Calculated properties

Calculations on HfIrCu (Cmcm, #63) with phonons alone in r2SCAN, at 300 K yield an electron MFP at room temperature from r²SCAN of 6.7 nm.

Calculations on V4C3 (Cmmm, #65) with phonons alone in r2SCAN, at 300 K yield an electron MFP at room temperature from r²SCAN of 4.0 nm.

Calculations on CaTbPt6 (P4/mmm) with phonons alone in r2SCAN, at 300 K yield an electron MFP at room temperature from r²SCAN of 6.8 nm.

Calculations on Pd4ZnAl3 (R3) with phonons alone in r2SCAN, at 300 K yield an electron MFP at room temperature from r²SCAN of 8.2 nm.

Calculations on Ni3Sb2Te2 (Cm, #8) with phonons alone in r2SCAN, at 300 K yield an electron MFP at room temperature from r²SCAN of 7.8 nm.

With phonons alone in r2SCAN, at 300 K, we obtain for NiCu2Zn (P4/mmm) an electron MFP at room temperature from r²SCAN of 29.5 nm.

With phonons alone in r2SCAN, at 300 K, we obtain for Y2Rh9B6 (P6/mmm, #191) an electron MFP at room temperature from r²SCAN of 23.1 nm.

Calculations on Mg3HfIr4 (P4/mmm, #123) with phonons alone in r2SCAN, at 300 K yield an electron MFP at room temperature from r²SCAN of 27.0 nm.